Relaxed structures from a DFT study of Cl on C's site next to Sc on Si's site in SiC (P63mc)

They can include metastable forms and reference structures, such as a clean host or a free molecule. Learned potentials proposed many of the starting structures, and made any amorphous part.

A periodic cell (C199ClScSi199, charge +1, net moment 1 μB), relaxed in DD-r2SCAN (15.1% exact exchange):
400
Lattice="15.3472 0 0 -7.6736 13.291 0 0 0 20.0951" pbc="T T T"
Si -0.001 0 -0.001
Si 3.067 -0.001 -0.002
Si 6.138 0.001 0.003
Si 9.208 0.001 0.004
Si 12.28 -0.001 0
Si -1.533 2.659 0.001
Si 1.533 2.659 0
Si 4.604 2.658 0.003
Si 7.673 2.659 0.005
Si 10.742 2.658 0.004
Si -3.068 5.318 0.003
Si 0 5.317 0.002
Si 3.068 5.317 0.002
Si 6.139 5.317 0.003
Si 9.207 5.317 0.003
Si -4.604 7.976 0
Si -1.535 7.975 0.001
Si 1.534 7.974 0.002
Si 4.603 7.976 0
Si 7.673 7.977 -0.002
Si -6.14 10.633 -0.001
Si -3.07 10.632 0
Si -0.001 10.631 0.003
Si 3.07 10.631 0.001
Si 6.139 10.633 -0.001
C -0.001 0 1.88
C 3.067 0 1.878
C 6.138 0.003 1.887
C 9.207 0.003 1.888
C 12.279 -0.001 1.879
C -1.534 2.659 1.882
C 1.533 2.659 1.881
C 4.606 2.658 1.887
C 7.673 2.659 1.888
C 10.74 2.658 1.888
C -3.069 5.318 1.884
C -0.001 5.317 1.884
C 3.068 5.317 1.883
C 6.14 5.316 1.887
C 9.206 5.316 1.887
C -4.604 7.976 1.88
C -1.535 7.975 1.883
C 1.534 7.975 1.884
C 4.603 7.975 1.881
C 7.673 7.977 1.878
C -6.14 10.633 1.88
C -3.07 10.632 1.88
C -0.001 10.632 1.884
C 3.069 10.632 1.882
C 6.139 10.633 1.88
Si -0.001 1.771 2.508
Si 3.065 1.77 2.505
Si 6.142 1.775 2.52
Si 9.204 1.775 2.521
Si 12.28 1.77 2.506
Si -1.535 4.431 2.511
Si 1.533 4.431 2.511
Si 4.601 4.432 2.51
Si 7.673 4.427 2.52
Si 10.745 4.432 2.51
Si -3.07 7.09 2.511
Si -0.001 7.089 2.513
Si 3.068 7.09 2.511
Si 6.139 7.093 2.505
Si 9.207 7.093 2.505
Si -4.606 9.748 2.508
Si -1.536 9.747 2.511
Si 1.534 9.747 2.511
Si 4.605 9.748 2.508
Si 7.673 9.749 2.508
Si -6.141 12.405 2.508
Si -3.074 12.404 2.505
Si -0.001 12.403 2.51
Si 3.072 12.404 2.506
Si 6.139 12.405 2.509
C -0.001 1.771 4.395
C 3.062 1.768 4.39
C 6.142 1.775 4.421
C 9.202 1.776 4.421
C 12.283 1.769 4.391
C -1.535 4.431 4.4
C 1.533 4.431 4.401
C 4.601 4.432 4.397
C 7.672 4.426 4.421
C 10.744 4.433 4.398
C -3.071 7.09 4.401
C -0.001 7.089 4.402
C 3.068 7.09 4.401
C 6.138 7.097 4.39
C 9.207 7.097 4.39
C -4.607 9.748 4.396
C -1.537 9.747 4.401
C 1.534 9.747 4.4
C 4.605 9.748 4.395
C 7.673 9.75 4.397
C -6.142 12.404 4.397
C -3.078 12.402 4.39
C -0.001 12.403 4.398
C 3.075 12.402 4.391
C 6.14 12.405 4.397
Si -0.001 0 5.018
Si -1.532 2.657 5.015
Si 1.53 2.657 5.016
Si 4.589 2.656 5.006
Si 10.756 2.657 5.007
Si -3.068 5.319 5.021
Si -0.001 5.317 5.022
Si 3.066 5.318 5.021
Si 6.133 5.331 5.006
Si 9.212 5.331 5.006
Si -4.605 7.979 5.016
Si -1.536 7.975 5.022
Si 1.533 7.975 5.022
Si 4.603 7.98 5.016
Si 7.673 7.98 5.015
Si -6.141 10.634 5.018
Si -3.074 10.631 5.016
Si -0.001 10.631 5.021
Si 3.072 10.631 5.015
Si 6.139 10.634 5.018
Si -4.61 13.289 5.015
Si -1.545 13.281 5.006
Si 1.543 13.281 5.007
Si 4.607 13.29 5.016
Si 7.672 2.659 5.066
C 15.346 -0.001 6.902
C -1.527 2.656 6.897
C 1.525 2.656 6.899
C 4.568 2.651 6.878
C 10.775 2.652 6.88
C -3.068 5.319 6.907
C -0.001 5.317 6.906
C 3.065 5.319 6.908
C 6.127 5.351 6.878
C 9.217 5.351 6.878
C -4.604 7.985 6.899
C -1.536 7.976 6.906
C 1.534 7.976 6.906
C 4.601 7.985 6.899
C 7.672 7.981 6.901
C -3.078 10.628 6.899
C -0.002 10.63 6.907
C 3.075 10.628 6.897
C 6.14 10.635 6.902
C 9.205 10.635 6.903
C -4.611 13.289 6.901
C -1.561 13.266 6.878
C 1.557 13.267 6.88
C 4.607 13.289 6.901
C 7.671 2.66 7.031
Si 7.671 0.757 7.504
Si 1.529 0.885 7.53
Si 4.595 0.882 7.521
Si 10.749 0.883 7.526
Si 13.815 0.887 7.53
Si -0.002 3.544 7.531
Si 3.043 3.545 7.532
Si 12.302 3.545 7.533
Si 6.023 3.611 7.504
Si 9.319 3.611 7.505
Si -1.533 6.205 7.535
Si 1.53 6.205 7.535
Si 4.59 6.225 7.532
Si 7.672 6.213 7.521
Si 10.754 6.224 7.533
Si -3.071 8.862 7.531
Si -0.001 8.858 7.535
Si 3.068 8.863 7.531
Si 6.137 8.866 7.53
Si 9.208 8.866 7.53
Si -4.609 11.517 7.53
Si -1.548 11.499 7.533
Si 1.546 11.497 7.533
Si 4.605 11.517 7.53
Si 7.672 11.52 7.531
C 7.669 0.603 9.349
C 5.887 3.69 9.349
C 9.451 3.69 9.349
C 1.529 0.885 9.423
C 4.601 0.887 9.417
C 10.741 0.887 9.42
C 13.817 0.886 9.42
Sc 7.671 2.66 9.387
C -0.002 3.547 9.421
C 3.01 3.544 9.424
C 12.335 3.546 9.42
C -1.531 6.207 9.425
C 1.528 6.207 9.425
C 7.671 6.205 9.417
C 4.575 6.254 9.424
C 10.769 6.253 9.426
C -3.069 8.86 9.422
C -0.002 8.855 9.425
C 3.066 8.861 9.421
C 6.137 8.866 9.423
C 9.207 8.866 9.424
C -4.609 11.517 9.424
C -1.565 11.471 9.426
C 1.563 11.468 9.42
C 4.607 11.515 9.42
C 7.672 11.52 9.424
Si -1.514 2.656 10.049
Si 1.507 2.657 10.042
Si 4.543 2.673 10.017
Si 10.8 2.678 10.022
Si -3.061 5.321 10.041
Si -0.002 5.317 10.043
Si 3.058 5.323 10.038
Si 6.096 5.362 10.017
Si 9.247 5.36 10.018
Si -4.595 7.997 10.042
Si -1.535 7.975 10.043
Si 1.533 7.976 10.043
Si 4.591 7.999 10.042
Si 7.672 7.983 10.038
Si -3.084 10.614 10.042
Si 0.001 10.624 10.041
Si 3.082 10.616 10.049
Si 6.14 10.636 10.044
Si 9.203 10.636 10.044
Si -1.553 13.236 10.018
Si 1.546 13.232 10.022
Si -4.612 13.289 10.038
Si 4.613 13.286 10.037
Si 7.671 13.289 10.044
C 0.005 0 11.931
C -1.518 2.655 11.935
C 1.518 2.661 11.93
C 4.563 2.664 11.924
Cl 7.668 2.662 11.862
C 10.797 2.696 11.902
C -3.067 5.322 11.931
C -0.002 5.318 11.93
C 3.067 5.318 11.929
C 6.114 5.35 11.924
C 9.224 5.348 11.925
C -4.595 7.987 11.931
C -1.535 7.975 11.93
C 1.532 7.975 11.93
C 4.594 7.987 11.93
C 7.673 7.981 11.93
C -6.139 10.633 11.931
C -3.076 10.619 11.931
C -0.004 10.628 11.931
C 3.08 10.62 11.935
C 6.142 10.629 11.931
C 1.529 13.226 11.902
C -4.61 13.288 11.93
C -1.554 13.262 11.925
C 4.629 13.277 11.915
Si 5.861 1.617 12.647
Si -0.003 1.77 12.565
Si 3.018 1.767 12.563
Si 12.3 1.753 12.568
Si -1.532 4.427 12.56
Si 1.527 4.433 12.559
Si 4.586 4.441 12.572
Si 10.759 4.437 12.567
Si 7.669 4.749 12.647
Si -3.063 7.091 12.56
Si -0.001 7.089 12.558
Si 3.063 7.094 12.559
Si 6.118 7.136 12.563
Si 9.225 7.133 12.563
Si -4.607 9.749 12.566
Si -1.534 9.74 12.56
Si 1.54 9.746 12.56
Si 4.605 9.751 12.565
Si 7.673 9.755 12.56
Si -6.146 12.402 12.56
Si -3.099 12.368 12.563
Si 0.002 12.389 12.567
Si 3.097 12.395 12.568
Si 6.149 12.399 12.554
Si 9.732 1.47 12.741
C 0 7.089 14.449
C 6.141 12.404 14.447
C 0.002 1.77 14.455
C 3.063 1.771 14.452
C 6.12 1.763 14.454
C 9.229 1.76 14.483
C 12.291 1.775 14.461
C -1.533 4.431 14.452
C 1.534 4.43 14.45
C 4.602 4.432 14.457
C 10.744 4.429 14.456
C 7.672 4.451 14.454
C -3.069 7.09 14.451
C 3.069 7.09 14.45
C 6.136 7.095 14.452
C 9.21 7.095 14.452
C -4.605 9.748 14.454
C -1.535 9.746 14.451
C 1.535 9.745 14.452
C 4.607 9.746 14.455
C 7.674 9.748 14.451
C -6.14 12.404 14.451
C -3.074 12.4 14.452
C 0.002 12.405 14.456
C 3.074 12.392 14.461
Si 15.346 -0.001 15.074
Si -1.526 2.661 15.081
Si 1.527 2.661 15.078
Si 4.58 2.668 15.093
Si 7.679 2.655 15.054
Si 10.77 2.664 15.106
Si -3.062 5.319 15.076
Si -0.001 5.319 15.073
Si 3.059 5.322 15.077
Si 6.118 5.333 15.093
Si 9.231 5.331 15.091
Si -4.598 7.979 15.078
Si -1.533 7.974 15.073
Si 1.532 7.975 15.073
Si 4.598 7.98 15.078
Si 7.674 7.983 15.078
Si -6.14 10.634 15.075
Si -3.07 10.626 15.078
Si 0.001 10.625 15.076
Si 3.071 10.624 15.081
Si 6.139 10.635 15.074
Si -4.611 13.287 15.078
Si -1.536 13.264 15.091
Si 1.543 13.265 15.106
Si 4.609 13.289 15.076
C 7.672 2.659 16.936
C 0 0 16.956
C 3.069 0 16.957
C 6.138 -0.001 16.961
C 12.279 -0.001 16.959
C -1.532 2.661 16.963
C 1.535 2.659 16.958
C 4.602 2.658 16.962
C 10.748 2.661 16.974
C -3.069 5.317 16.958
C 0 5.317 16.956
C 3.069 5.317 16.958
C 6.138 5.318 16.962
C 9.209 5.318 16.961
C -4.604 7.975 16.958
C -1.534 7.975 16.956
C 1.534 7.974 16.956
C 4.603 7.974 16.958
C 7.673 7.975 16.957
C -6.139 10.633 16.956
C -3.069 10.632 16.958
C 0 10.632 16.958
C 3.069 10.629 16.963
C 6.139 10.633 16.956
C 1.535 13.285 16.974
Si 1.532 0.886 17.586
Si 4.6 0.884 17.59
Si 7.674 0.885 17.588
Si 10.748 0.883 17.595
Si 13.814 0.887 17.587
Si 0.001 3.547 17.589
Si 3.065 3.547 17.592
Si 6.138 3.545 17.587
Si 9.21 3.545 17.588
Si 12.285 3.548 17.596
Si -1.533 6.204 17.587
Si 1.532 6.204 17.587
Si 4.6 6.206 17.592
Si 7.674 6.207 17.59
Si 10.748 6.205 17.591
Si -3.068 8.86 17.587
Si 0 8.859 17.587
Si 3.068 8.859 17.589
Si 6.137 8.863 17.586
Si 9.209 8.863 17.586
Si -4.605 11.517 17.586
Si -1.534 11.514 17.591
Si 1.535 11.511 17.596
Si 4.605 11.517 17.587
Si 7.673 11.519 17.586
C 1.534 0.887 19.473
C 4.604 0.886 19.475
C 7.673 0.889 19.474
C 10.743 0.886 19.479
C 13.813 0.887 19.474
C 0.001 3.546 19.475
C 3.07 3.545 19.477
C 6.14 3.544 19.473
C 9.205 3.544 19.474
C 12.278 3.546 19.481
C -1.535 6.203 19.475
C 1.534 6.203 19.475
C 4.604 6.202 19.477
C 7.673 6.203 19.475
C 10.742 6.202 19.477
C -3.069 8.861 19.473
C 0 8.861 19.475
C 3.068 8.859 19.475
C 6.138 8.861 19.473
C 9.208 8.861 19.473
C -4.604 11.519 19.473
C -1.535 11.52 19.477
C 1.534 11.518 19.481
C 4.604 11.518 19.474
C 7.673 11.519 19.473

A periodic cell (C199ClScSi199), relaxed in DD-r2SCAN (15.1% exact exchange):
400
Lattice="15.3472 0 0 -7.6736 13.291 0 0 0 20.0951" pbc="T T T"
Si 0 0 -0.002
Si 6.139 0.002 0.002
Si 9.209 0.001 0.003
Si 12.28 -0.001 -0.001
Si -1.532 2.659 0.001
Si 1.534 2.659 0
Si 4.605 2.658 0.002
Si 7.673 2.659 0.003
Si 10.743 2.658 0.003
Si -3.068 5.317 0.003
Si 0 5.317 0.002
Si 3.068 5.317 0.001
Si 6.14 5.316 0.002
Si 9.207 5.316 0.002
Si -4.604 7.975 -0.002
Si -1.534 7.974 0
Si 1.534 7.974 0.002
Si 4.603 7.975 0
Si -3.07 10.632 -0.002
Si 0 10.631 0.002
Si 3.07 10.631 0.001
Si 6.139 10.633 -0.002
C 0 0 1.88
C 3.067 0 1.877
C 6.138 0.003 1.886
C 9.207 0.003 1.887
C 12.279 -0.001 1.879
C -1.534 2.659 1.882
C 1.534 2.659 1.881
C 4.605 2.658 1.886
C 7.672 2.659 1.888
C 10.74 2.658 1.887
C -3.069 5.318 1.883
C -0.001 5.318 1.884
C 3.068 5.317 1.883
C 6.14 5.316 1.886
C 9.206 5.316 1.886
C -4.604 7.976 1.88
C -1.535 7.975 1.883
C 1.533 7.975 1.884
C 4.603 7.975 1.881
C 7.673 7.977 1.877
C -6.14 10.633 1.879
C -3.07 10.632 1.88
C -0.002 10.632 1.883
C 3.069 10.632 1.882
C 6.139 10.633 1.88
Si -0.001 1.772 2.509
Si 3.065 1.77 2.506
Si 6.142 1.775 2.52
Si 9.204 1.775 2.521
Si 12.28 1.77 2.506
Si -1.535 4.431 2.512
Si 1.533 4.431 2.512
Si 4.601 4.432 2.51
Si 7.673 4.427 2.52
Si 10.744 4.432 2.511
Si -3.07 7.09 2.512
Si -0.001 7.089 2.514
Si 3.068 7.09 2.512
Si 6.138 7.093 2.506
Si 9.207 7.093 2.505
Si -4.606 9.748 2.508
Si -1.536 9.747 2.512
Si 1.534 9.747 2.512
Si 4.605 9.748 2.509
Si 7.673 9.749 2.508
Si -6.141 12.405 2.508
Si -3.074 12.404 2.505
Si -0.001 12.403 2.511
Si 3.072 12.404 2.506
Si 6.139 12.405 2.509
C -0.001 1.771 4.395
C 3.061 1.769 4.39
C 6.141 1.776 4.419
C 9.202 1.776 4.42
C 12.282 1.769 4.39
C -1.536 4.432 4.4
C 1.533 4.431 4.401
C 4.6 4.433 4.397
C 7.672 4.427 4.419
C 10.744 4.433 4.397
C -3.071 7.091 4.4
C -0.002 7.09 4.402
C 3.068 7.09 4.401
C 6.138 7.097 4.39
C 9.206 7.098 4.389
C -4.607 9.749 4.396
C -1.537 9.747 4.4
C 1.533 9.747 4.4
C 4.605 9.748 4.395
C 7.673 9.75 4.396
C -6.142 12.404 4.396
C -3.078 12.402 4.389
C -0.002 12.403 4.397
C 3.074 12.403 4.39
C 6.139 12.405 4.397
Si 12.28 -0.001 5.019
Si 15.346 0 5.019
Si -1.533 2.658 5.016
Si 1.529 2.657 5.018
Si 4.589 2.656 5.007
Si 10.755 2.656 5.009
Si -3.069 5.319 5.023
Si -0.002 5.317 5.024
Si 3.066 5.319 5.023
Si 6.133 5.331 5.007
Si 9.212 5.331 5.006
Si -4.605 7.979 5.018
Si -1.536 7.976 5.023
Si 1.533 7.976 5.024
Si 4.602 7.98 5.018
Si 7.672 7.981 5.016
Si -6.141 10.634 5.019
Si -3.074 10.632 5.018
Si -0.002 10.632 5.023
Si 3.071 10.632 5.016
Si 6.138 10.634 5.019
Si -4.61 13.289 5.016
Si -1.546 13.281 5.006
Si 1.543 13.282 5.009
Si 7.672 2.659 5.068
C 15.346 -0.001 6.901
C -1.528 2.657 6.894
C 1.523 2.656 6.899
C 4.568 2.652 6.878
C 10.774 2.652 6.878
C -3.069 5.32 6.906
C -0.002 5.317 6.906
C 3.064 5.319 6.908
C 6.127 5.351 6.878
C 9.215 5.352 6.876
C -4.605 7.985 6.9
C -1.537 7.976 6.906
C 1.533 7.976 6.906
C 4.6 7.986 6.899
C 7.672 7.982 6.901
C -3.078 10.628 6.9
C -0.003 10.631 6.906
C 3.074 10.628 6.894
C 6.139 10.635 6.901
C 9.205 10.635 6.903
C -4.611 13.289 6.901
C -1.562 13.267 6.876
C 1.555 13.268 6.878
C 4.607 13.29 6.901
C 7.669 2.661 7.026
Si 7.67 0.761 7.504
Si 1.528 0.886 7.533
Si 4.595 0.883 7.522
Si 10.747 0.884 7.533
Si 13.815 0.889 7.532
Si -0.005 3.544 7.536
Si 3.043 3.546 7.535
Si 12.301 3.545 7.536
Si 6.026 3.61 7.506
Si 9.314 3.61 7.504
Si -1.534 6.205 7.538
Si 1.529 6.206 7.537
Si 4.59 6.225 7.535
Si 7.672 6.212 7.522
Si 10.753 6.223 7.536
Si -3.072 8.862 7.533
Si -0.002 8.859 7.538
Si 3.068 8.865 7.536
Si 6.136 8.867 7.533
Si 9.207 8.866 7.532
Si -4.609 11.518 7.532
Si -1.547 11.5 7.536
Si 1.546 11.499 7.536
Si 4.603 11.516 7.532
Si 7.671 11.521 7.534
C 7.665 0.605 9.338
C 5.886 3.691 9.345
C 9.448 3.692 9.339
C 1.529 0.885 9.423
C 4.6 0.887 9.416
C 10.741 0.887 9.423
C 13.82 0.889 9.415
Sc 7.672 2.659 9.411
C -0.006 3.546 9.423
C 3.008 3.545 9.425
C 12.336 3.547 9.418
C -1.532 6.207 9.426
C 1.526 6.208 9.426
C 7.67 6.206 9.416
C 4.573 6.255 9.425
C 10.768 6.253 9.426
C -3.069 8.861 9.422
C -0.003 8.856 9.426
C 3.065 8.865 9.423
C 6.137 8.866 9.423
C 9.207 8.866 9.424
C -4.61 11.517 9.424
C -1.566 11.472 9.426
C 1.561 11.468 9.418
C 4.606 11.511 9.415
C 7.672 11.52 9.424
Si 3.061 -0.001 10.039
Si 15.342 -0.001 10.047
Si 1.504 2.658 10.045
Si 4.543 2.674 10.018
Si 10.797 2.685 10.029
Si -3.062 5.317 10.045
Si -0.004 5.316 10.047
Si 3.056 5.324 10.039
Si 6.094 5.362 10.018
Si 9.246 5.357 10.02
Si -4.595 7.996 10.045
Si -1.534 7.975 10.045
Si 1.533 7.978 10.047
Si 4.589 8.001 10.045
Si 7.67 7.983 10.039
Si -3.083 10.614 10.045
Si 0.003 10.626 10.045
Si 6.137 10.638 10.047
Si 9.202 10.636 10.046
Si -1.551 13.238 10.02
Si 1.539 13.231 10.029
Si 4.621 13.282 10.037
Si -1.52 2.653 10.062
Si 3.081 10.623 10.062
C 0.015 -0.001 11.932
C 13.814 2.644 11.944
C 1.516 2.66 11.932
C 4.559 2.666 11.923
Cl 7.67 2.66 11.881
C 10.789 2.722 11.884
C -3.065 5.326 11.933
C -0.005 5.317 11.932
C 3.064 5.32 11.929
C 6.11 5.352 11.923
C 9.221 5.352 11.925
C -4.596 7.987 11.932
C -1.535 7.975 11.931
C 1.532 7.979 11.932
C 4.593 7.99 11.932
C 7.674 7.98 11.931
C -6.137 10.632 11.933
C -3.076 10.62 11.932
C -0.006 10.624 11.933
C 3.083 10.638 11.944
C 6.148 10.62 11.932
C 1.503 13.22 11.884
C -4.609 13.288 11.931
C -1.559 13.262 11.925
C 4.667 13.255 11.891
Si 6.159 12.393 12.543
Si 5.864 1.62 12.642
Si 12.238 1.713 12.581
Si -0.014 1.77 12.564
Si 3.018 1.767 12.561
Si -1.537 4.414 12.558
Si 1.524 4.432 12.558
Si 4.585 4.442 12.569
Si 10.757 4.433 12.556
Si 7.667 4.745 12.642
Si -3.062 7.089 12.56
Si -0.001 7.09 12.557
Si 3.063 7.097 12.558
Si 6.117 7.136 12.562
Si 9.223 7.128 12.563
Si -4.606 9.748 12.565
Si -1.531 9.74 12.56
Si 1.548 9.757 12.558
Si 4.599 9.76 12.564
Si 7.673 9.752 12.56
Si -6.144 12.403 12.56
Si -3.096 12.373 12.563
Si 0.005 12.391 12.556
Si 3.101 12.469 12.581
Si 9.836 1.41 12.769
C 0 7.089 14.45
C 6.145 12.402 14.443
C 0.005 1.769 14.456
C 3.064 1.771 14.452
C 6.119 1.763 14.453
C 9.231 1.759 14.483
C 12.299 1.776 14.475
C -1.533 4.43 14.454
C 1.533 4.43 14.45
C 4.602 4.432 14.456
C 10.744 4.428 14.453
C 7.672 4.453 14.453
C -3.069 7.089 14.452
C 3.069 7.09 14.45
C 6.137 7.094 14.452
C 9.211 7.094 14.453
C -4.604 9.747 14.454
C -1.535 9.746 14.452
C 1.536 9.745 14.454
C 4.609 9.744 14.456
C 7.676 9.747 14.451
C -6.138 12.403 14.451
C -3.073 12.4 14.453
C 0.002 12.405 14.453
C 3.077 12.385 14.475
Si 7.685 2.651 15.048
Si -1.524 2.66 15.082
Si 1.527 2.659 15.075
Si 4.582 2.666 15.09
Si 10.769 2.658 15.103
Si -3.064 5.316 15.071
Si -0.003 5.318 15.07
Si 3.06 5.322 15.074
Si 6.121 5.332 15.09
Si 9.232 5.328 15.086
Si -4.598 7.978 15.075
Si -1.533 7.974 15.071
Si 1.532 7.977 15.07
Si 4.6 7.981 15.075
Si 7.674 7.982 15.075
Si -6.139 10.633 15.073
Si -3.069 10.626 15.075
Si 0.003 10.629 15.071
Si 3.074 10.623 15.082
Si 6.14 10.636 15.07
Si -4.61 13.287 15.075
Si -1.533 13.265 15.086
Si 1.548 13.269 15.103
Si 4.608 13.289 15.074
Si 7.671 13.289 15.07
C 7.672 2.659 16.937
C 0.001 -0.001 16.956
C 3.069 0 16.957
C 6.138 -0.001 16.96
C -1.528 2.662 16.968
C 1.536 2.66 16.959
C 4.603 2.658 16.961
C 10.75 2.662 16.977
C -3.068 5.317 16.958
C 0.001 5.317 16.956
C 3.069 5.317 16.958
C 6.138 5.318 16.961
C 9.209 5.317 16.961
C -4.603 7.974 16.958
C -1.534 7.974 16.956
C 1.535 7.974 16.956
C 4.604 7.973 16.959
C 7.674 7.975 16.957
C -6.139 10.633 16.956
C -3.069 10.632 16.958
C 0.001 10.632 16.958
C 3.07 10.625 16.968
C 6.14 10.633 16.956
C 1.535 13.283 16.977
C 4.608 13.289 16.962
Si 1.532 0.886 17.584
Si 4.602 0.884 17.588
Si 7.676 0.885 17.586
Si 10.749 0.883 17.592
Si 13.814 0.887 17.587
Si 0.001 3.547 17.59
Si 3.066 3.546 17.589
Si 6.14 3.544 17.585
Si 9.21 3.543 17.586
Si 12.286 3.547 17.595
Si -1.533 6.203 17.585
Si 1.532 6.204 17.585
Si 4.6 6.205 17.589
Si 7.675 6.206 17.588
Si 10.748 6.203 17.589
Si -3.067 8.86 17.585
Si 0 8.859 17.585
Si 3.068 8.858 17.59
Si 6.138 8.863 17.584
Si 9.209 8.862 17.584
Si -4.605 11.517 17.584
Si -1.533 11.515 17.589
Si 1.537 11.511 17.595
Si 4.605 11.517 17.587
Si 7.673 11.519 17.584
C 1.534 0.887 19.473
C 4.604 0.886 19.475
C 7.673 0.889 19.475
C 10.744 0.886 19.479
C 13.814 0.887 19.476
C 0.002 3.547 19.477
C 3.071 3.545 19.477
C 6.14 3.544 19.473
C 9.205 3.544 19.475
C 12.279 3.546 19.482
C -1.534 6.203 19.475
C 1.535 6.203 19.475
C 4.604 6.201 19.477
C 7.673 6.203 19.475
C 10.742 6.202 19.476
C -3.069 8.86 19.473
C 0 8.86 19.475
C 3.068 8.857 19.477
C 6.138 8.861 19.473
C 9.209 8.861 19.472
C -4.604 11.519 19.472
C -1.534 11.52 19.476
C 1.534 11.517 19.482
C 4.604 11.517 19.476
C 7.674 11.519 19.473
Si 3.067 0 20.092
Si 7.673 7.977 20.092
Si -6.14 10.633 20.093
